Computed values

r2SCAN gives cubic SiC (3C, F-43m) with 3.12% of the carbon atoms replaced by oxygen (1.5×10²¹ cm⁻³) (periodic array of neutral dopants, at the undoped r2SCAN lattice, site symmetry 3m) (remark: not checked against measurements; another form is close in energy, and other methods may prefer it) a linear lattice dilation per unit dopant density of -0.12 Å³ and a calculated lattice-strain component of ΔE<sub>g</sub> upon doping of 0.000 eV. optB86b-vdW predicts that a bilayer of H-MoSTe (S-Mo-Te from the bottom) sliding from AbA BaB to AbA CbC stacking (sites lettered from the bottom, anions in capitals) (remark: not checked against measurements) has a lattice constant a (taken from the isolated layer and kept fixed) of 3.339 Å. optB88-vdW//rev-vdW-DF2 predicts that the reaction Al(CH3)3* → Al(CH3)2* + CH3* on Al/Ni-terminated NiAl(110) precovered with 3.0 Me-amd per nm² (1.64 nm² cell, Me-amd: N,N'-dimethylacetamidinate) (remark: the same calculation in rev-vdW-DF2 missed its lab check on clean surfaces' barriers; the saddle has no imaginary mode on a rigid slab) has an activation barrier relative to the adsorbed reactant of 1.33 eV, a reverse reaction barrier with respect to separately adsorbed products of 1.21 eV and a transition-state energy relative to the gas-phase reactant of 0.72 eV. r2SCAN predicts that (10-16)/(10-16) symmetric tilt interface with common [1-210] axis between two grains of hcp Zr (remark: not checked against measurements; r2SCAN puts another bulk phase lower) has a work of separation of 2.95 J/m².